DFT results

Crystal  Case  Method  Remark  Electromechanical coupling kt² [%]
wurtzite AlN with Mg on 16.7% of the cation sites and Ta on 8.33% of the cation sites  (0001) film at +2% biaxial strain, one quasi-random Al36Mg8Ta4N48 cell  LDA  the same calculation in r2SCAN+rVV10 missed its lab check  24.4
(Li, Hf)-codoped w-AlN with Li on 2.08% and Hf on 4.17% of cation sites  fully relaxed, single Al₄₅Hf₂LiN₄₈ SQS  LDA  the same calculation in r2SCAN+rVV10 missed its lab check  10.6
wurtzite GaN with Gd on 41.7% of the cation sites  stress-free, one quasi-random Ga28Gd20N48 cell  GGA-PBEsol  not checked against measurements  9.7
(Mg, Mo)-codoped w-GaN with Mg on 6.25% and Mo on 2.08% of cation sites  fully relaxed, single Ga₄₄Mg₃MoN₄₈ SQS  HSE  not checked against measurements  1.7
calcium-doped wurtzite ZnO (8.33% of cation sites)  (0001) film, -2% biaxial strain, one Zn₄₄Ca₄O₄₈ SQS  LDA  not checked against measurements  5.9
wurtzite AlN with Mg on 8.33% of the cation sites and Hf on 8.33% of the cation sites  (0001) film at +1% biaxial strain, one quasi-random Al40Mg4Hf4N48 cell  LDA  the same calculation in r2SCAN+rVV10 missed its lab check  17.0
scandium-doped wurtzite GaN (66.7% of cation sites)  fully relaxed, single Sc₃₂Ga₁₆N₄₈ SQS  r²SCAN  not checked against measurements  36.7
gallium-doped wurtzite Al₀.₆₇Sc₀.₃₃N (8.33% of cation sites)  fully relaxed, single Al₂₈Sc₁₆Ga₄N₄₈ SQS  r²SCAN+rVV10  this method missed its lab check  19.8
wurtzite AlN with Er on 41.7% of the cation sites  stress-free, one quasi-random Al28Er20N48 cell  LDA  the same calculation in r2SCAN+rVV10 missed its lab check  19.8
scandium-doped wurtzite AlN (37.5% of cation sites)  fully relaxed, single Al₃₀Sc₁₈N₄₈ SQS  r²SCAN+rVV10  this method missed its lab check  23.2
wurtzite ZnO with Ca on 25% of the cation sites  stress-free, one quasi-random Zn36Ca12O48 cell  r²SCAN+rVV10  not checked against measurements  21.1
wurtzite Al0.67Sc0.33N with La on 8.33% of the cation sites  (0001) film at -1% biaxial strain, one quasi-random Al28Sc16La4N48 cell  LDA  the same calculation in r2SCAN+rVV10 missed its lab check  16.5
scandium-doped wurtzite AlN (33.3% of cation sites)  (0001) film, -3% biaxial strain, one Al₃₂Sc₁₆N₄₈ SQS  GGA-PBEsol  the same calculation in r2SCAN+rVV10 missed its lab check  7.9
Si/C co-substituted wurtzite AlN (2.08% of cation sites Si, 2.08% of anion sites C)  fully relaxed, single Al₄₇SiCN₄₇ SQS  LDA  the same calculation in r2SCAN+rVV10 missed its lab check  7.9
wurtzite Al0.67Sc0.33N with P on 8.33% of the anion sites  stress-free, one quasi-random Al32Sc16P4N44 cell  r²SCAN+rVV10  this method missed its lab check  10.6
wurtzite ZnO with Li on 8.33% of the cation sites and Al on 8.33% of the cation sites  stress-free, one quasi-random Zn40Li4Al4O48 cell  r²SCAN  not checked against measurements  7.7
Al₀.₆₇Sc₀.₃₃N (wurtzite), Si content 12.5% of cation sites, compensating cation vacancies 4.17% of cation sites  fully relaxed, single Al₂₄Sc₁₆Si₆N₄₈ SQS  HSE  the same calculation in r2SCAN+rVV10 missed its lab check  16.0
gallium-doped wurtzite Al₀.₇₅Sc₀.₂₅N (16.7% of cation sites)  (0001) film, +2% biaxial strain, one Al₂₈Sc₁₂Ga₈N₄₈ SQS  GGA-PBEsol  the same calculation in r2SCAN+rVV10 missed its lab check  23.7
(Sr, Ge)-codoped w-GaN with Sr on 25% and Ge on 25% of cation sites  fully relaxed, single Ga₂₄Sr₁₂Ge₁₂N₄₈ SQS  LDA  not checked against measurements; the gap is narrow, which makes responses unsure  2.8
wurtzite Al0.75Sc0.25N with In on 4.17% of the cation sites  stress-free, one quasi-random Al34Sc12In2N48 cell  HSE  the same calculation in r2SCAN+rVV10 missed its lab check  14.6
(Sr, Sn)-codoped w-GaN with Sr on 4.17% and Sn on 4.17% of cation sites  fully relaxed, single Ga₄₄Sr₂Sn₂N₄₈ SQS  r²SCAN+rVV10  not checked against measurements  2.0
yttrium-doped wurtzite Ga₀.₇₅Sc₀.₂₅N (4.17% of cation sites)  fully relaxed, single Ga₃₄Sc₁₂Y₂N₄₈ SQS  r²SCAN+rVV10  not checked against measurements  9.3
wurtzite Al0.67Sc0.33N with Ga on 16.7% of the cation sites  (0001) film at -1% biaxial strain, one quasi-random Al24Sc16Ga8N48 cell  LDA  the same calculation in r2SCAN+rVV10 missed its lab check  15.4
(Ca, Ge)-codoped w-AlN with Ca on 25% and Ge on 25% of cation sites  fully relaxed, single Al₂₄Ca₁₂Ge₁₂N₄₈ SQS  GGA-PBEsol  the same calculation in r2SCAN+rVV10 missed its lab check  7.4